We ran TASK on the Al_Si defect near the polar-face SiO2/4H-SiC interface (5.9 Å deep in 4H-SiC, interface 1, Si-face (0001) 4H-SiC/SiO2) (remark: one site in one model; the same calculation in HSE06 missed its lab check) and found that its transition level above valence band of 4H-SiC (0/-1) is 0.24 eV.